Calculations on a single Ir adatom on one layer of pseudomorphic Pt on Ir(111) with transition-state theory on PBEsol with r2SCAN+rVV10's prefactor (remark: not checked against measurements; functionals disagree on its spin; the added element's arrangement is assumed) yield a per-path rate constant for hopping in the lowest-barrier direction at 25 °C of 3.8e+07 s⁻¹, a per-path rate constant for hopping in the lowest-barrier direction at 100 °C of 3.3e+08 s⁻¹, a per-path rate constant for hopping in the lowest-barrier direction at 250 °C of 3.9e+09 s⁻¹ and a per-path rate constant for hopping in the lowest-barrier direction at 400 °C of 1.5e+10 s⁻¹. Calculations on a single Ir adatom on Mo(110) with both in-plane lattice constants reduced by 1.5% with transition-state theory on RPBE with r2SCAN+rVV10's prefactor (remark: not checked against measurements) yield a per-path rate constant for hopping in the lowest-barrier direction at 25 °C of 0.34 s⁻¹, a per-path rate constant for hopping in the lowest-barrier direction at 100 °C of 120 s⁻¹, a per-path rate constant for hopping in the lowest-barrier direction at 250 °C of 88000 s⁻¹ and a per-path rate constant for hopping in the lowest-barrier direction at 400 °C of 3.5e+06 s⁻¹. With transition-state theory on rev-vdW-DF2 with r2SCAN+rVV10's prefactor, we obtain for a single Cu adatom on W(110), with half a layer of O in threefold hollows (2×1) (remark: the same calculation in r2SCAN+rVV10 missed its lab check on barriers) a per-path rate constant for hopping in the lowest-barrier direction at 25 °C of 4.5e+06 s⁻¹, a per-path rate constant for hopping in the lowest-barrier direction at 100 °C of 6.3e+07 s⁻¹, a per-path rate constant for hopping in the lowest-barrier direction at 250 °C of 1.3e+09 s⁻¹ and a per-path rate constant for hopping in the lowest-barrier direction at 400 °C of 6.7e+09 s⁻¹. With transition-state theory on RPBE, we obtain for a single Ru adatom on fcc Co(111) (remark: the same calculation in r2SCAN+rVV10 missed its lab check on barriers; only a scale, as the barrier is under 3 kT) a per-path rate constant for hopping in the lowest-barrier direction at 250 °C of 1.9e+11 s⁻¹ and a per-path rate constant for hopping in the lowest-barrier direction at 400 °C of 3.2e+11 s⁻¹. With transition-state theory on r2SCAN+rVV10, we obtain for a H adatom on Cu(111) (remark: this method missed its lab check on barriers) a per-path rate constant for hopping in the lowest-barrier direction at 25 °C of 8.1e+10 s⁻¹ and a per-path rate constant for hopping in the lowest-barrier direction at 100 °C of 2.3e+11 s⁻¹. With transition-state theory on PBEsol with r2SCAN+rVV10's prefactor, we obtain for a single Mo adatom on the Ta_0.75Mg_0.25 top layer of Ta(110) (remark: not checked against measurements; a lower route may have been missed; the adatom is metastable, as it's lower once it enters or rearranges the surface; the added element's arrangement is assumed) a per-path rate constant for hopping in the lowest-barrier direction at 25 °C of 1.8e-16 s⁻¹, a per-path rate constant for hopping in the lowest-barrier direction at 100 °C of 1e-10 s⁻¹, a per-path rate constant for hopping in the lowest-barrier direction at 250 °C of 0.00039 s⁻¹ and a per-path rate constant for hopping in the lowest-barrier direction at 400 °C of 1.7 s⁻¹. With transition-state theory on r2SCAN+rVV10 with PBEsol's prefactor, we obtain for a single Ir adatom on Rh(111) under 3% of biaxial compression (remark: not checked against measurements; the program warned about an electronic state; functionals disagree on its spin; the slab's magnetism may be an artefact) a per-path rate constant for hopping in the lowest-barrier direction at 25 °C of 1.6e+09 s⁻¹, a per-path rate constant for hopping in the lowest-barrier direction at 100 °C of 6.6e+09 s⁻¹, a per-path rate constant for hopping in the lowest-barrier direction at 250 °C of 3.3e+10 s⁻¹ and a per-path rate constant for hopping in the lowest-barrier direction at 400 °C of 8.1e+10 s⁻¹. Calculations on a single Cu adatom on Ru(0001) with Ni in a quarter of its top layer with transition-state theory on RPBE with r2SCAN+rVV10's prefactor (remark: not checked against measurements; the added element's arrangement is assumed) yield a per-path rate constant for hopping in the lowest-barrier direction at 25 °C of 5e+10 s⁻¹. Calculations on an Al self-adatom on Al(111) with 25 at.% Ta in the outermost layer with transition-state theory on RPBE with r2SCAN+rVV10's prefactor (remark: not checked against measurements; the added element's arrangement is assumed) yield a per-path rate constant for hopping in the lowest-barrier direction at 25 °C of 1.6e+07 s⁻¹, a per-path rate constant for hopping in the lowest-barrier direction at 100 °C of 1.7e+08 s⁻¹, a per-path rate constant for hopping in the lowest-barrier direction at 250 °C of 2.4e+09 s⁻¹ and a per-path rate constant for hopping in the lowest-barrier direction at 400 °C of 1.1e+10 s⁻¹. With transition-state theory on HSE06//r2SCAN+rVV10 with r2SCAN+rVV10's prefactor, we obtain for a single adatom of Mo on a one-layer-thick MoSe2 sheet (remark: the same calculation in r2SCAN+rVV10 missed its lab check on barriers; functionals disagree on its spin; only a scale, as the barrier is under 3 kT) a per-path rate constant for hopping in the lowest-barrier direction at 100 °C of 1.2e+11 s⁻¹, a per-path rate constant for hopping in the lowest-barrier direction at 250 °C of 2.8e+11 s⁻¹ and a per-path rate constant for hopping in the lowest-barrier direction at 400 °C of 4.5e+11 s⁻¹. With transition-state theory on r2SCAN+rVV10 with rev-vdW-DF2's prefactor, we obtain for a single Mn atom adsorbed on the pristine β-Mo2N(001) surface (remark: this method missed its lab check on barriers; the slab's magnetism may be an artefact) a per-path rate constant for hopping in the lowest-barrier direction at 25 °C of 83000 s⁻¹, a per-path rate constant for hopping in the lowest-barrier direction at 100 °C of 2.8e+06 s⁻¹, a per-path rate constant for hopping in the lowest-barrier direction at 250 °C of 1.5e+08 s⁻¹ and a per-path rate constant for hopping in the lowest-barrier direction at 400 °C of 1.4e+09 s⁻¹. Calculations on one adsorbed Rh atom on the bare (110) surface of InAs with transition-state theory on r2SCAN+rVV10 (remark: this method missed its lab check on barriers; the adatom is metastable, as it's lower once it enters or rearranges the surface; it lies within the top layers, so is no ordinary adatom) yield a per-path rate constant for hopping in the lowest-barrier direction at 25 °C of 260 s⁻¹, a per-path rate constant for hopping in the lowest-barrier direction at 100 °C of 25000 s⁻¹, a per-path rate constant for hopping in the lowest-barrier direction at 250 °C of 4.6e+06 s⁻¹ and a per-path rate constant for hopping in the lowest-barrier direction at 400 °C of 8.1e+07 s⁻¹. With transition-state theory on rev-vdW-DF2, we obtain for a single H adatom on a clean TiN(111) slab terminated by Ti (remark: the same calculation in r2SCAN+rVV10 missed its lab check on barriers; the program warned about an electronic state) a per-path rate constant for hopping in the lowest-barrier direction at 25 °C of 6.8e+06 s⁻¹, a per-path rate constant for hopping in the lowest-barrier direction at 100 °C of 1.3e+08 s⁻¹, a per-path rate constant for hopping in the lowest-barrier direction at 250 °C of 3.9e+09 s⁻¹ and a per-path rate constant for hopping in the lowest-barrier direction at 400 °C of 2.7e+10 s⁻¹.